First-principles data

With r2SCAN with a full core hole, we obtain for an O atom (neighbours Ga at 1.82 Å (which has 4 O), Ga at 1.87 Å (4 O), Ga at 2.19 Å (5 O); 2.62 Å from the defect) at an O vacancy (charge +2; the missing O was bonded to 2 Ga and 1 Zn; nearest metals Ga at 1.6 Å, Ga at 2.4 Å, Zn at 2.7 Å, Ga at 3.0 Å and Ga at 3.5 Å) in amorphous mixed oxide of indium, gallium and zinc in the atomic proportions 1:4:1 (broadened by 1 eV, energy scale aligned to the experimental peak of ZnO) (remark: such values missed their lab check; a learned potential made the glass; includes a lasting rearrangement of the glass) a photon energy at which the O K-edge absorption cross section first reaches 0.25 Mb of 532.37 eV, an E_centroid (O K-edge XAS, 528–548 eV) of 538.59 eV, an O K-edge XANES peak energy (peak 1 of 3) of 533.9 eV, a photon energy of O K-edge absorption peak 2 of 3 of 536.1 eV and a position of the 3rd of 3 oxygen K-edge X-ray absorption peaks of 539.8 eV. Calculations on an O atom (neighbours Ga at 1.81 Å (which has 4 O), In at 2.14 Å (6 O), In at 2.21 Å (5 O); 3.12 Å from the defect) at an O vacancy (charge 0; the missing O was bonded to 1 In, 1 Ga and 2 Zn; nearest metals Ga at 1.7 Å, Zn at 2.0 Å, In at 2.4 Å, Zn at 2.5 Å and Ga at 3.2 Å) in amorphous In-Ga-Zn oxide (In:Ga:Zn = 3:2:1) (1 eV broadening, energy scale calibrated to ZnO's measured peak) with r2SCAN with half a core hole (remark: such values missed their lab check; a learned potential made the glass) yield a photon energy at which the O K-edge absorption cross section first reaches 0.25 Mb of 531.76 eV, an E_centroid (O K-edge XAS, 528–548 eV) of 538.47 eV, an O K-edge XANES peak energy (peak 1 of 3) of 534.5 eV, a photon energy of O K-edge absorption peak 2 of 3 of 537.6 eV and a position of the 3rd of 3 oxygen K-edge X-ray absorption peaks of 543.0 eV. With r2SCAN with half a core hole, we obtain for an O atom (neighbours Ga at 2.03 Å (which has 5 O), Zn at 2.03 Å (4 O), Zn at 2.07 Å (4 O), Zn at 2.12 Å (4 O)) in amorphous Ga-Zn-O with Ga:Zn = 1:5 (undefected host, quenched structure no. 6, broadening width 1 eV, energies corrected to reproduce the experimental peak in ZnO) (remark: such values missed their lab check; a learned potential made the glass) a photon energy at which the O K-edge absorption cross section first reaches 0.25 Mb of 531.90 eV, an E_centroid (O K-edge XAS, 528–548 eV) of 538.44 eV, an O K-edge XANES peak energy (peak 1 of 2) of 534.9 eV and a photon energy of O K-edge absorption peak 2 of 2 of 540.3 eV. Calculations on an O atom (neighbours Zn at 1.87 Å (which has 4 O), In at 2.03 Å (4 O), In at 2.08 Å (5 O)) in amorphous InGaZnO4 of low density (5.53 g/cm³) (defect-free, quenched sample 6, 1 eV broadening, energy scale calibrated to ZnO's measured peak) with LAK with a full core hole on r2SCAN geometries (remark: such values missed their lab check; a learned potential made the glass) yield a photon energy at which the O K-edge absorption cross section first reaches 0.25 Mb of 531.40 eV, an E_centroid (O K-edge XAS, 528–548 eV) of 538.40 eV, an O K-edge XANES peak energy (peak 1 of 5) of 533.3 eV, a photon energy of O K-edge absorption peak 2 of 5 of 535.1 eV, a position of the 3rd of 5 oxygen K-edge X-ray absorption peaks of 537.4 eV and an E_peak (O K-edge XAS, peak 4 of 5) of 540.9 eV. With r2SCAN with half a core hole, we obtain for an O atom (neighbours Ga at 1.82 Å (which has 4 O), Zn at 1.93 Å (4 O), Zn at 1.93 Å (5 O)) in amorphous mixed oxide of indium, gallium and zinc in the atomic proportions 1:3:6 (undefected host, quenched structure no. 6, broadening width 1 eV, energies corrected to reproduce the experimental peak in ZnO) (remark: such values missed their lab check; a learned potential made the glass) a photon energy at which the O K-edge absorption cross section first reaches 0.25 Mb of 532.25 eV, an E_centroid (O K-edge XAS, 528–548 eV) of 539.15 eV, an O K-edge XANES peak energy (peak 1 of 4) of 534.7 eV, a photon energy of O K-edge absorption peak 2 of 4 of 540.5 eV, a position of the 3rd of 4 oxygen K-edge X-ray absorption peaks of 543.4 eV and an E_peak (O K-edge XAS, peak 4 of 4) of 546.5 eV. Calculations on an O atom (neighbours Zn at 1.87 Å (which has 3 O), Zn at 2.02 Å (4 O), Zn at 2.08 Å (4 O), In at 2.26 Å (5 O); 1.49 Å from the defect) at an O vacancy (charge +2; the missing O was bonded to 1 In and 3 Zn; nearest metals Zn at 2.1 Å, Zn at 2.1 Å, In at 2.5 Å, Zn at 2.8 Å and In at 3.3 Å) in amorphous In-Zn-O with In:Zn = 1:3 (broadened by 1 eV, energy scale aligned to the experimental peak of ZnO) with r2SCAN with half a core hole (remark: such values missed their lab check; a learned potential made the glass) yield a photon energy at which the O K-edge absorption cross section first reaches 0.25 Mb of 531.89 eV, an E_centroid (O K-edge XAS, 528–548 eV) of 538.58 eV, an O K-edge XANES peak energy (peak 1 of 4) of 534.2 eV, a photon energy of O K-edge absorption peak 2 of 4 of 536.0 eV, a position of the 3rd of 4 oxygen K-edge X-ray absorption peaks of 540.3 eV and an E_peak (O K-edge XAS, peak 4 of 4) of 543.9 eV. Calculations on an O atom (neighbours Ga at 1.86 Å (which has 4 O), Ga at 1.96 Å (5 O), In at 2.24 Å (6 O), Ga at 2.33 Å (5 O)) in amorphous mixed oxide of indium, gallium and zinc in the atomic proportions 2:1:3 (undefected host, quenched structure no. 1, broadening width 1 eV, energies corrected to reproduce the experimental peak in ZnO) with r2SCAN with half a core hole (remark: such values missed their lab check; a learned potential made the glass) yield a photon energy at which the O K-edge absorption cross section first reaches 0.25 Mb of 532.42 eV, an E_centroid (O K-edge XAS, 528–548 eV) of 538.70 eV, an O K-edge XANES peak energy (peak 1 of 2) of 535.0 eV and a photon energy of O K-edge absorption peak 2 of 2 of 541.3 eV. Calculations on a hydroxyl's O at interstitial H (charge +1) in amorphous mixed oxide of indium, gallium and zinc in the atomic proportions 5:1:6 with LAK with a full core hole on r2SCAN geometries (remark: such values missed their lab check; a learned potential made the glass; some sites aren't minima in HSE06; some sites include a lasting rearrangement of the glass) yield an O K-edge onset (σ = 0.25 Mb, 1 eV broadening, calibrated to expt. ZnO peak, avg. of 30 sites) of 533.28 eV, a minimum O K-edge absorption onset over 30 sites (cross-section threshold 0.25 Mb, 1 eV broadening, calibrated to the measured ZnO peak) of 532.49 eV, a photon energy at which the O K-edge absorption cross-section rises to 0.25 Mb (highest of 30 sites, 1 eV broadening, calibrated on the experimental ZnO peak) of 533.98 eV, a 1σ scatter of the O K-edge XAS onset over 30 sites of 0.42 eV, a mean O K-edge leading-edge position at 0.25 Mb for the 11 sites with 2 In and 1 Zn in the first coordination shell (1 eV broadening, calibrated to the experimental ZnO peak position) of 533.17 eV and a site-averaged O K-edge XANES onset energy (7 sites with 3 In nearest neighbors, 0.25 Mb cross-section criterion, 1 eV broadening, energy scale aligned with the measured ZnO peak) of 533.30 eV. Calculations on an O atom (neighbours Ga at 1.79 Å (which has 4 O), In at 2.16 Å (5 O), In at 2.21 Å (5 O)) in amorphous mixed oxide of indium, gallium and zinc in the atomic proportions 2:2:1 (undefected host, quenched structure no. 5, broadening width 1 eV, energies corrected to reproduce the experimental peak in ZnO) with r2SCAN with a full core hole (remark: such values missed their lab check; a learned potential made the glass) yield a photon energy at which the O K-edge absorption cross section first reaches 0.25 Mb of 531.71 eV, an E_centroid (O K-edge XAS, 528–548 eV) of 538.36 eV, an O K-edge XANES peak energy (peak 1 of 3) of 533.3 eV, a photon energy of O K-edge absorption peak 2 of 3 of 536.0 eV and a position of the 3rd of 3 oxygen K-edge X-ray absorption peaks of 539.1 eV. Calculations on an O atom (neighbours Ga at 1.87 Å (which has 4 O), Zn at 1.96 Å (4 O), Zn at 2.03 Å (4 O), Zn at 2.12 Å (4 O); 2.69 Å from the defect) at an O vacancy (charge +2; the missing O was bonded to 1 Ga and 2 Zn; nearest metals Zn at 2.3 Å, Zn at 2.6 Å, Ga at 2.9 Å, Zn at 3.1 Å and Zn at 3.1 Å) in amorphous Ga-Zn-O with Ga:Zn = 1:2 (broadened by 1 eV, energy scale aligned to the experimental peak of ZnO) with LAK with a full core hole on r2SCAN geometries (remark: such values missed their lab check; a learned potential made the glass) yield a photon energy at which the O K-edge absorption cross section first reaches 0.25 Mb of 532.62 eV, an E_centroid (O K-edge XAS, 528–548 eV) of 538.35 eV and an E_peak of the O K-edge absorption (single peak) of 535.9 eV. Calculations on an O atom (neighbours In at 2.05 Å (which has 5 O), In at 2.13 Å (6 O), In at 2.17 Å (6 O)) in amorphous In-Ga-O with In:Ga = 2:1 (undefected host, quenched structure no. 6, broadening width 1 eV, energies corrected to reproduce the experimental peak in ZnO) with r2SCAN with a full core hole (remark: such values missed their lab check; a learned potential made the glass) yield a photon energy at which the O K-edge absorption cross section first reaches 0.25 Mb of 531.38 eV, an E_centroid (O K-edge XAS, 528–548 eV) of 538.04 eV, an O K-edge XANES peak energy (peak 1 of 2) of 533.2 eV and a photon energy of O K-edge absorption peak 2 of 2 of 538.5 eV. Calculations on an O atom (of a hydroxyl; neighbours Zn at 2.06 Å (which has 4 O), Zn at 2.15 Å (4 O), In at 2.25 Å (6 O); H at 0.973 Å; 0.97 Å from the defect) at interstitial H (charge +1; as a hydroxyl; nearest metals Zn at 2.4 Å, Zn at 2.5 Å, In at 2.6 Å, Ga at 2.6 Å and Ga at 2.8 Å) in amorphous In-Ga-Zn oxide (In:Ga:Zn = 4:1:1) (1 eV broadening, energy scale calibrated to ZnO's measured peak) with r2SCAN with half a core hole (remark: such values missed their lab check; a learned potential made the glass) yield a photon energy at which the O K-edge absorption cross section first reaches 0.25 Mb of 533.71 eV, an E_centroid (O K-edge XAS, 528–548 eV) of 539.89 eV, an O K-edge XANES peak energy (peak 1 of 4) of 536.0 eV, a photon energy of O K-edge absorption peak 2 of 4 of 538.5 eV, a position of the 3rd of 4 oxygen K-edge X-ray absorption peaks of 543.0 eV and an E_peak (O K-edge XAS, peak 4 of 4) of 547.3 eV. Calculations on an O atom (of a hydroxyl; neighbours In at 2.24 Å (which has 6 O), In at 2.37 Å (6 O), In at 2.46 Å (6 O); H at 0.971 Å; 0.97 Å from the defect) at interstitial H (charge +1; as a hydroxyl; nearest metals In at 2.7 Å, Zn at 2.7 Å, In at 2.8 Å, In at 2.9 Å and In at 3.2 Å) in amorphous In-Zn-O with In:Zn = 5:1 (broadened by 1 eV, energy scale aligned to the experimental peak of ZnO) with r2SCAN with half a core hole (remark: such values missed their lab check; a learned potential made the glass; includes a lasting rearrangement of the glass) yield a photon energy at which the O K-edge absorption cross section first reaches 0.25 Mb of 533.33 eV, an E_centroid (O K-edge XAS, 528–548 eV) of 539.48 eV, an O K-edge XANES peak energy (peak 1 of 2) of 535.8 eV and a photon energy of O K-edge absorption peak 2 of 2 of 539.5 eV. With r2SCAN with half a core hole, we obtain for the mean spectrum of 8 random O atoms in amorphous In-Zn-O with In:Zn = 1:2 (undefected host, quenched structure no. 7, broadening width 1 eV, energies corrected to reproduce the experimental peak in ZnO) (remark: such values missed their lab check; a learned potential made the glass) a photon energy at which the O K-edge absorption cross section first reaches 0.25 Mb of 531.51 eV, an E_centroid (O K-edge XAS, 528–548 eV) of 538.53 eV, an O K-edge XANES peak energy (peak 1 of 2) of 535.0 eV and a photon energy of O K-edge absorption peak 2 of 2 of 537.6 eV. With r2SCAN with half a core hole, we obtain for the mean spectrum of 8 random O atoms in amorphous In-Ga-O with In:Ga = 1:5 (undefected host, quenched structure no. 7, broadening width 1 eV, energies corrected to reproduce the experimental peak in ZnO) (remark: such values missed their lab check; a learned potential made the glass) a photon energy at which the O K-edge absorption cross section first reaches 0.25 Mb of 532.29 eV, an E_centroid (O K-edge XAS, 528–548 eV) of 539.34 eV, an O K-edge XANES peak energy (peak 1 of 2) of 535.0 eV and a photon energy of O K-edge absorption peak 2 of 2 of 539.0 eV. With r2SCAN with half a core hole, we obtain for an O atom (of a hydroxyl; neighbours Ga at 1.86 Å (which has 4 O), Ga at 1.90 Å (5 O); H at 0.983 Å; 0.98 Å from the defect) at interstitial H (charge +1; as a hydroxyl; nearest metals Ga at 2.4 Å, Ga at 2.6 Å, Ga at 2.6 Å, Ga at 2.8 Å and Ga at 3.4 Å) in amorphous Ga-Zn-O with Ga:Zn = 5:1 (broadened by 1 eV, energy scale aligned to the experimental peak of ZnO) (remark: such values missed their lab check; a learned potential made the glass; includes a lasting rearrangement of the glass) a photon energy at which the O K-edge absorption cross section first reaches 0.25 Mb of 534.69 eV, an E_centroid (O K-edge XAS, 528–548 eV) of 540.75 eV and an E_peak of the O K-edge absorption (single peak) of 540.8 eV. Calculations on an O atom (neighbours Ga at 1.83 Å (which has 4 O), Ga at 1.91 Å (5 O), Zn at 1.91 Å (4 O); 1.79 Å from the defect) at an O vacancy (charge +2; the missing O was bonded to 1 In, 1 Ga and 1 Zn; nearest metals Zn at 1.7 Å, Ga at 1.9 Å, In at 2.3 Å, Ga at 3.5 Å and Ga at 3.8 Å) in amorphous mixed oxide of indium, gallium and zinc in the atomic proportions 2:3:1 (broadened by 1 eV, energy scale aligned to the experimental peak of ZnO) with r2SCAN with a full core hole (remark: such values missed their lab check; a learned potential made the glass) yield a photon energy at which the O K-edge absorption cross section first reaches 0.25 Mb of 532.31 eV, an E_centroid (O K-edge XAS, 528–548 eV) of 538.71 eV, an O K-edge XANES peak energy (peak 1 of 2) of 534.9 eV and a photon energy of O K-edge absorption peak 2 of 2 of 538.0 eV. With LAK with a full core hole on r2SCAN geometries, we obtain for an O atom (neighbours In at 2.08 Å (which has 4 O), In at 2.22 Å (6 O), In at 2.25 Å (6 O), In at 2.31 Å (5 O)) in amorphous In-Zn-O with In:Zn = 2:1 (undefected host, quenched structure no. 8, broadening width 1 eV, energies corrected to reproduce the experimental peak in ZnO) (remark: such values missed their lab check; a learned potential made the glass) a photon energy at which the O K-edge absorption cross section first reaches 0.25 Mb of 531.45 eV, an E_centroid (O K-edge XAS, 528–548 eV) of 538.35 eV, an O K-edge XANES peak energy (peak 1 of 3) of 533.7 eV, a photon energy of O K-edge absorption peak 2 of 3 of 538.5 eV and a position of the 3rd of 3 oxygen K-edge X-ray absorption peaks of 546.5 eV. Calculations on an O atom (neighbours In at 2.14 Å (which has 4 O), In at 2.21 Å (6 O), In at 2.27 Å (5 O), In at 2.27 Å (6 O); 2.16 Å from the defect) at an O vacancy (charge +2; the missing O was bonded to 3 In and 1 Ga; nearest metals In at 2.1 Å, In at 2.2 Å, In at 2.6 Å, Ga at 2.6 Å and In at 3.6 Å) in amorphous In-Ga oxide (In:Ga = 3:1) (1 eV broadening, energy scale calibrated to ZnO's measured peak) with r2SCAN with half a core hole (remark: such values missed their lab check; a learned potential made the glass) yield a photon energy at which the O K-edge absorption cross section first reaches 0.25 Mb of 531.72 eV, an E_centroid (O K-edge XAS, 528–548 eV) of 537.91 eV, an O K-edge XANES peak energy (peak 1 of 2) of 533.8 eV and a photon energy of O K-edge absorption peak 2 of 2 of 536.8 eV. With r2SCAN with half a core hole, we obtain for an O atom (neighbours Ga at 1.81 Å (which has 4 O), Ga at 1.83 Å (4 O)) in Ga2O3 in the amorphous state (undefected host, quenched structure no. 5, broadening width 1 eV, energies corrected to reproduce the experimental peak in ZnO) (remark: such values missed their lab check; a learned potential made the glass) a photon energy at which the O K-edge absorption cross section first reaches 0.25 Mb of 532.51 eV, an E_centroid (O K-edge XAS, 528–548 eV) of 538.84 eV, an O K-edge XANES peak energy (peak 1 of 3) of 535.0 eV, a photon energy of O K-edge absorption peak 2 of 3 of 539.9 eV and a position of the 3rd of 3 oxygen K-edge X-ray absorption peaks of 546.1 eV. Calculations on an O atom (neighbours Ga at 1.92 Å (which has 4 O), In at 2.15 Å (5 O), In at 2.25 Å (6 O), In at 2.34 Å (6 O); 3.96 Å from the defect) at an O vacancy (charge +2; the missing O was bonded to 1 In and 2 Ga; nearest metals Ga at 2.1 Å, In at 2.3 Å, Ga at 2.4 Å, Ga at 3.0 Å and In at 3.5 Å) in amorphous In-Ga-O with In:Ga = 1:1 (broadened by 1 eV, energy scale aligned to the experimental peak of ZnO) with r2SCAN with half a core hole (remark: such values missed their lab check; a learned potential made the glass) yield a photon energy at which the O K-edge absorption cross section first reaches 0.25 Mb of 531.70 eV, an E_centroid (O K-edge XAS, 528–548 eV) of 538.38 eV, an O K-edge XANES peak energy (peak 1 of 2) of 533.9 eV and a photon energy of O K-edge absorption peak 2 of 2 of 537.6 eV. Calculations on an O atom (neighbours Zn at 1.97 Å (which has 4 O), Zn at 1.98 Å (4 O), Zn at 2.09 Å (4 O), In at 2.10 Å (6 O)) in amorphous In-Zn-O with In:Zn = 1:5 (undefected host, quenched structure no. 6, broadening width 1 eV, energies corrected to reproduce the experimental peak in ZnO) with r2SCAN with half a core hole (remark: such values missed their lab check; a learned potential made the glass) yield a photon energy at which the O K-edge absorption cross section first reaches 0.25 Mb of 531.96 eV, an E_centroid (O K-edge XAS, 528–548 eV) of 538.89 eV, an O K-edge XANES peak energy (peak 1 of 4) of 533.7 eV, a photon energy of O K-edge absorption peak 2 of 4 of 538.2 eV, a position of the 3rd of 4 oxygen K-edge X-ray absorption peaks of 543.1 eV and an E_peak (O K-edge XAS, peak 4 of 4) of 546.8 eV. Calculations on an O atom (of a hydroxyl; neighbours Zn at 1.99 Å (which has 4 O), In at 2.16 Å (6 O), Ga at 2.30 Å (5 O); H at 0.973 Å; 0.97 Å from the defect) at interstitial H (charge +1; as a hydroxyl; nearest metals Zn at 2.5 Å, In at 2.7 Å, Ga at 2.8 Å, Ga at 3.0 Å and In at 3.1 Å) in amorphous mixed oxide of indium, gallium and zinc in the atomic proportions 3:1:2 (broadened by 1 eV, energy scale aligned to the experimental peak of ZnO) with r2SCAN with half a core hole (remark: such values missed their lab check; a learned potential made the glass; the structure isn't a minimum in HSE06) yield a photon energy at which the O K-edge absorption cross section first reaches 0.25 Mb of 533.99 eV, an E_centroid (O K-edge XAS, 528–548 eV) of 539.89 eV and an E_peak of the O K-edge absorption (single peak) of 539.8 eV. Calculations on an O atom (neighbours Ga at 1.80 Å (which has 4 O), Ga at 1.92 Å (4 O), In at 2.22 Å (6 O); 3.12 Å from the defect) at an O vacancy (charge 0; the missing O was bonded to 3 Ga; nearest metals Ga at 1.5 Å, Ga at 1.6 Å, Ga at 2.6 Å, In at 3.1 Å and Ga at 3.4 Å) in amorphous In-Ga-O with In:Ga = 1:2 (broadened by 1 eV, energy scale aligned to the experimental peak of ZnO) with r2SCAN with half a core hole (remark: such values missed their lab check; a learned potential made the glass) yield a photon energy at which the O K-edge absorption cross section first reaches 0.25 Mb of 532.43 eV, an E_centroid (O K-edge XAS, 528–548 eV) of 539.01 eV, an O K-edge XANES peak energy (peak 1 of 3) of 534.4 eV, a photon energy of O K-edge absorption peak 2 of 3 of 539.2 eV and a position of the 3rd of 3 oxygen K-edge X-ray absorption peaks of 546.7 eV.